{"compound": "the reaction CH3NH* → CH2NH* + H* on Mo(110)", "method": "harmonic transition-state theory on rev-vdW-DF2", "remark": "this method missed its lab check on barriers", "log10 of the forward rate constant in s⁻¹ (200 °C)": 7.3, "log10 of the forward rate constant in s⁻¹ (300 °C)": 8.2, "log10 of the forward rate constant in s⁻¹ (400 °C)": 8.9, "log10 of the backward rate constant in s⁻¹ (300 °C, per site at unit coverages)": 2.1}